First-principles data

Crystal & Symmetry & Case & Functional & Remark & Result \\
\hline
InAs (F-43m) with 6.25% of the As atoms replaced by S (1.1×10²¹ cm⁻³) & - & periodically arranged neutral impurities, cell dimensions from r2SCAN+rVV10 for the undoped crystal, no spin-orbit interaction & LAK on r2SCAN geometries & not checked against measurements & Fermi energy referenced to the CBM (RBA, dopant-free host, same electron density) 1.318 eV; electronic density of states at E$_F$ from the undoped band structure, rigidly filled with the same number of conduction electrons 5.4e+21 per eV per cm³ \\
Mg$_3$Au & P6$_3$cm & after r2SCAN structural relaxation & LAK + Boltzmann transport with a constant mean free path & the same calculation in r2SCAN missed its lab check; a component's sign depends on the scattering that is assumed; may not be converged & weak-field ordinary Hall coefficient at 295 K with the magnetic field along the a axis 1.36 ×10⁻¹⁰ m³/C; low-field ordinary Hall coeff. (295 K, B ∥ c, n-type negative) -1.22 ×10⁻¹⁰ m³/C; direction-averaged ordinary low-field Hall coefficient R$_H$ at 295 K (negative for electrons) 0.501 ×10⁻¹⁰ m³/C \\
isolated neutral Ca–Zn atom pair & - & μ < 0 if Zn is δ−, lowest-energy electronic solution found & scalar-relativistic r2SCAN & - & dipole at 0.5 Å internuclear separation 0.47 D; dipole at 0.6 Å internuclear separation -3.71 D; dipole at 0.7 Å internuclear separation -4.62 D; dipole at 0.8 Å internuclear separation -5.28 D; dipole at 0.9 Å internuclear separation -5.90 D; dipole at 1 Å internuclear separation -6.40 D \\
CH$_2$CHC(O)CHC on the (0001) surface of ruthenium & - & - & rev-vdW-DF2 & this method missed its lab check & reaction energy to form it from the gases CH$_4$, H$_2$O and H$_2$ 4.05 eV \\
aqueous silicon–silicon bond oxidation in the SiH$_2$(OH)–Si(SiH$_3$)$_3$ cluster model of Si with peracetic acid as the oxidizer & - & extra explicit H2O: 3, etchant: 1 mol/L, reaction type: multistep oxidation & r2SCAN-D4/SMD//B3LYP-D4 & this method missed its lab check; in ωB97M-V/SMD it lies below a neighboring minimum, so is no barrier from that side & G$_{rel}$ of the Si–O bond-forming, H-transfer transition state TS1 (25 °C, zero at separated reactants) 53.6 kJ mol⁻¹ \\
amorphous InGaZnO4 (cooled at 270 K/ps) & - & O atom (bonded to 2 In and 1 Ga at 1.83 to 2.13 Å), defect-free, quenched sample 1 & r2SCAN with semicore states & such values missed their lab check; a learned potential made the glass; the sign means little, as η is near 1 & C_Q (e²qQ/h) of ¹⁷O -4.65 MHz \\
4-layer-thick WSe$_2$ sheet with an AbA-BcB-CaC-AbA stacking arrangement & - & stacking listed bottom to top, anions in uppercase, symmetric dual-gate doping, electronic temperature 300 K, fixed atomic positions, step = top minus bottom vacuum potential, both extrapolated to the midplane between the outermost atoms & rev-vdW-DF2 & the same calculation in r2SCAN+rVV10 missed its lab check & Δφ (3×10¹³ electrons/cm²) -33.5 mV \\
the reaction MoOBr* → MoO* + Br* on Si-terminated tetragonal MoSi2(112) & - & - & RPBE//rev-vdW-DF2 & this method puts whole depositions too far uphill & reaction energy with each species adsorbed separately 0.08 eV \\
gas-phase dissociation α-terpinene → C10H15 (SMILES C[C](C)C1=CC=C(C)CC1) + H & - & parent molecule: 1-isopropyl-4-methyl-1,3-cyclohexadiene & B2GP-PLYP-D3(BJ)//ωB97X-D3(BJ) & not checked against measurements; spin-contaminated & BDE at 0 K 3.29 eV \\
amorphous gallium-zinc oxide (1:5 Ga:Zn) & - & Zn atom (bonded to 4 O; 2.79 Å from the defect) at interstitial H (charge -1; as H on metal; nearest metals Zn at 1.6 Å, Zn at 2.7 Å, Zn at 2.8 Å, Zn at 3.0 Å and Zn at 3.2 Å) & HSE06 on r2SCAN geometries & such values missed their lab check; a learned potential made the glass; usually not the lowest form at this charge; includes a lasting rearrangement of the glass & QCC C_Q for Zn-67 18.7 MHz \\
wurtzite AlN & - & defect pair of a Be atom occupying an Al lattice site and an Al monovacancy, total magnetic moment 2 μB for q = +2 and 1 μB for q = +1 & HISS & the same atoms are lower as another defect; such values missed their lab check & vertical luminescence energy for conduction-band electron capture, initial defect charge +2 4.35 eV; vertical absorption energy for exciting an electron from the defect at charge +1 to the conduction band 6.12 eV; vertical emission energy for radiative capture of a hole by the defect in charge state +1 0.49 eV; optical ionization energy (vertical) for hole detrapping from charge +2 2.26 eV \\
InAl$_7$N$_8$ & Cm & Ag interstitial, ordered phase of the alloy & DD-RSH-CAM & a lower state may be missing; this method missed its lab check on levels & zero-phonon transition energy for electron capture by the q = +2 defect 4.43 eV; lattice relaxation energy for electron capture by the +2 charge state 0.61 eV; mean energy of the phonons coupled to electron capture by a center of charge +2 71 meV; Huang–Rhys factor (lower bound) for electron capture in the +2 charge state 8.5; classical activation energy for non-radiative electron capture by a centre of charge +2 6.00 eV; vertical emission energy for radiative electron capture by the +2 state 3.82 eV \\
reaction H$_2$O* + Cl* → HCl* + OH* on the Rh(111) surface & - & - & r2SCAN+rVV10//rev-vdW-DF2 & not checked against measurements; the slab's lower magnetic state isn't used & reaction energy with each species adsorbed separately 1.56 eV \\
reaction Ni(Me-amd)* → Ni* + Me-amd* on Al/Ni-terminated NiAl(110) precovered with 4.3 CN per nm² & - & 0.94 nm² cell, Me-amd: N,N'-dimethylacetamidinate & rev-vdW-DF2 & this method missed its lab check on clean surfaces' barriers; the saddle has no imaginary mode on a rigid slab; the layer rearranges into a higher form than its reference, and a lower one may exist; the search may have missed a lower arrangement of the layer & change in apparent activation energy relative to the clean surface, both measured from the gas phase -0.91 eV \\
silicon-doped Hf$_{0.5}$Zr$_{0.5}$O$_2$ in the polar Pca2_1 phase, Si on 6.25% of cation sites & - & (111) film with ε$_{xx}$ = ε$_{yy}$ = -2% in the film plane, one Hf$_{15}$Zr$_{15}$Si$_2$O$_{64}$ SQS supercell, all polar units switched together via the tetragonal phase & r²SCAN & not checked against measurements; the tetragonal structure is distorted & switching barrier E$_b$ 8.3 meV per formula unit; energy offset of the reversed-polarization state from the starting state, without dopant migration 5.0 meV per formula unit; P$_s$ along c (ΔP/2) 37.4 μC cm⁻² \\
isolated neutral Zr–Pt atom pair & - & lowest state found, classical two-body scattering using the repulsive portion of V(R), COM collision energy & scalar-relativistic r2SCAN & not checked against measurements & diffusion cross section at 100 eV 4.92 Å²; diffusion cross section at 300 eV 3.32 Å²; diffusion cross section at 1000 eV 1.97 Å²; diffusion cross section at 3000 eV 1.09 Å² \\